DFT results

formula; symmetry; theory; remark; energy relative to the composition-weighted average of VRh and TaRh in their P4/mmm forms [meV atom⁻¹]
TaVRh2; P4/mmm, No. 123; LDA; doubtful: it includes the strain energy of another functional's geometry; -4.128